Computed values

triclinic Ru2OsP12 (space group #1) | PBEsol | bulk modulus 167 GPa
orthorhombic Nb8As3P5 (space group #25), Ta replacing Nb (Ta_Nb) (site 8 of 8), 12.5% Ta substitution | HSEsol | density of states within about 0.4 eV of the Fermi level 0.157 states/eV per atom